First-principles data

When La6Ag5Sb (Immm, #71) is calculated with DFT (r2SCAN), the plasma frequency is 2.55 eV, the rms Fermi velocity is 2.75 ×10⁵ m/s, the resistivity times mean free path is 23.3 ×10⁻¹⁶ Ω m², the lowest plasma frequency is 2.38 eV, the highest plasma frequency is 2.83 eV and the resistivity times mean free path along best axis is 19.2 ×10⁻¹⁶ Ω m².

When Ca3Cu3Ga8 (C2/m) is calculated with DFT (r2SCAN), the plasma frequency is 4.29 eV, the rms Fermi velocity is 6.70 ×10⁵ m/s, the resistivity times mean free path is 18.6 ×10⁻¹⁶ Ω m², the lowest plasma frequency is 3.69 eV, the highest plasma frequency is 5.13 eV and the resistivity times mean free path along best axis is 13.5 ×10⁻¹⁶ Ω m².

When Rh3Pt2B2 (C2/m, #12) is calculated with DFT (r2SCAN), the plasma frequency is 4.29 eV, the rms Fermi velocity is 3.21 ×10⁵ m/s, the resistivity times mean free path is 9.84 ×10⁻¹⁶ Ω m², the lowest plasma frequency is 3.23 eV, the highest plasma frequency is 5.51 eV and the resistivity times mean free path along best axis is 6.35 ×10⁻¹⁶ Ω m².

We ran DFT (r2SCAN) on Sr2Cu4ZnGa3 (P-4m2, #115) and found that its plasma frequency is 5.03 eV, its rms Fermi velocity is 6.16 ×10⁵ m/s, its resistivity times mean free path is 13.0 ×10⁻¹⁶ Ω m², its lowest plasma frequency is 4.47 eV, its highest plasma frequency is 5.29 eV and its resistivity times mean free path along best axis is 11.3 ×10⁻¹⁶ Ω m².

We ran DFT (r2SCAN) on Zr3GeN2 (P63/mmc, #194) and found that its plasma frequency is 4.12 eV, its rms Fermi velocity is 5.59 ×10⁵ m/s, its resistivity times mean free path is 16.8 ×10⁻¹⁶ Ω m², its lowest plasma frequency is 3.91 eV, its highest plasma frequency is 4.22 eV and its resistivity times mean free path along best axis is 15.6 ×10⁻¹⁶ Ω m².

When BaPt2GeSb (P21/m, #11) is calculated with DFT (r2SCAN), the plasma frequency is 4.31 eV, the rms Fermi velocity is 6.06 ×10⁵ m/s, the resistivity times mean free path is 16.9 ×10⁻¹⁶ Ω m², the lowest plasma frequency is 2.91 eV, the highest plasma frequency is 4.89 eV and the resistivity times mean free path along best axis is 13.0 ×10⁻¹⁶ Ω m².

We ran DFT (r2SCAN) on Ca3PdAu (P21/c) and found that its plasma frequency is 2.61 eV, its rms Fermi velocity is 3.59 ×10⁵ m/s, its resistivity times mean free path is 27.5 ×10⁻¹⁶ Ω m², its lowest plasma frequency is 2.26 eV, its highest plasma frequency is 2.82 eV and its resistivity times mean free path along best axis is 23.1 ×10⁻¹⁶ Ω m².

When La2InSi2 (P4/mbm, #127) is calculated with DFT (r2SCAN), the plasma frequency is 3.23 eV, the rms Fermi velocity is 4.77 ×10⁵ m/s, the resistivity times mean free path is 23.5 ×10⁻¹⁶ Ω m², the lowest plasma frequency is 2.99 eV, the highest plasma frequency is 3.66 eV and the resistivity times mean free path along best axis is 17.4 ×10⁻¹⁶ Ω m².

We ran r2SCAN+rVV10 on Y3ScC2 (C2/m, #12) and found that its plasma frequency is 2.03 eV, its rms Fermi velocity is 2.90 ×10⁵ m/s, its resistivity times mean free path is 36.1 ×10⁻¹⁶ Ω m², its lowest plasma frequency is 1.27 eV, its highest plasma frequency is 2.50 eV and its resistivity times mean free path along best axis is 24.2 ×10⁻¹⁶ Ω m².

We ran DFT (r2SCAN) on AgIn8Ga2 (Immm, #71) and found that its plasma frequency is 7.51 eV, its rms Fermi velocity is 11.1 ×10⁵ m/s, its resistivity times mean free path is 10.0 ×10⁻¹⁶ Ω m², its lowest plasma frequency is 7.41 eV, its highest plasma frequency is 7.69 eV and its resistivity times mean free path along best axis is 9.52 ×10⁻¹⁶ Ω m².

We ran DFT (r2SCAN) on Sc7Hf2 (P-31m) and found that its plasma frequency is 2.05 eV, its rms Fermi velocity is 1.90 ×10⁵ m/s, its resistivity times mean free path is 24.0 ×10⁻¹⁶ Ω m², its lowest plasma frequency is 1.75 eV, its highest plasma frequency is 2.18 eV and its resistivity times mean free path along best axis is 21.4 ×10⁻¹⁶ Ω m².

When Y5Cu4Au (P4/mmm, #123) is calculated with DFT (r2SCAN), the plasma frequency is 4.91 eV, the rms Fermi velocity is 6.10 ×10⁵ m/s, the resistivity times mean free path is 12.7 ×10⁻¹⁶ Ω m², the lowest plasma frequency is 4.41 eV, the highest plasma frequency is 5.14 eV and the resistivity times mean free path along best axis is 11.3 ×10⁻¹⁶ Ω m².